Task: estimate the r2SCAN+rVV10 result for CaCu [P63/mmc].
Answer: minimum Cu–Cu interatomic distance 2.39 Å and NN Ca–Cu separation 3.02 Å

Task: estimate the DFT (r2SCAN) result for TiIn2 [P4/mmm].
Answer: interband imaginary permittivity ε″ at 0.5 eV 23, interband imaginary permittivity ε″ at 0.75 eV 28, interband imaginary permittivity ε″ at 1 eV 24, interband imaginary permittivity ε″ at 1.25 eV 17, interband imaginary permittivity ε″ at 1.5 eV 17 and interband imaginary permittivity ε″ at 2 eV 17